DFT results

Within r2SCAN, zirconium ruthenium boride (ZrRu$_3$B$_2$) (space group P6/mmm) is found to have a reflection dip wavelength λ$_{dip}$ of 650 nm and a dip reflectivity R$_{dip}$ of 44 %.
K$_3$NpO$_4$(OH)$_2$ (space group Pccn) was studied in r2SCAN, where its bulk modulus divided by modulus of rigidity equals 1.92, its longitudinal wave velocity equals 3.80 km/s, its v$_t$ equals 2.11 km/s, its mean sound speed equals 2.35 km/s, its Debye temperature (Θ$_D$) equals 284 K and its minimum lattice thermal conductivity equals 0.73 W m⁻¹ K⁻¹.